When an O atom (bonded to 2 Ga and 1 Zn; 3.44 Å from the defect) at interstitial H (charge -1; as H on metal; nearest metals In at 1.7 Å, Zn at 3.2 Å, Ga at 3.4 Å, Ga at 3.7 Å and Zn at 3.8 Å) in underdense amorphous InGaZnO4 of density 4.75 g/cm³ is calculated with HSE06 on r2SCAN geometries (remark: such values missed their lab check; a learned potential made the glass; usually not the lowest form at this charge), the electric quadrupole coupling constant C_Q of the O-17 nucleus is 4.64 MHz.